Simulation summary

EtOH adsorbed on β-Si3N4(10-10) with 4.5 NH2 and 4.5 NH per nm², coverage 0.76 per nm², intact; r2SCAN+rVV10; shortest donor-H-to-acceptor distance in O-H···N hydrogen bonds from the adsorbate: 1.84 Å; largest change in oxygen-hydrogen bond length on adsorption: 0.027 Å